Computed values

PBEsol ΔSCF on r²SCAN+rVV10 geometries predicts that an Al atom (bonded to C and 2 Cl, and to 3 O of the surface) of intact adsorbed AlMeCl2 on clean α-Al₂O₃(0001) slab (coverage = 0.73/nm2) (remark: not checked against measurements) has a core-level Al 2p3/2 binding-energy shift (relative to Al bonded to C and 2 Cl in gaseous AlMeCl2) of -1.34 eV.